With r2SCAN, we obtain for ZrMnBe2B2 [P-3m1] a volume of 9.8 Å^3/atom.
Calculations on the nickel molybdenum sulfide Ni2MoS5 [Pm] with r2SCAN+rVV10 yield a volume of 18.9 Å^3/atom.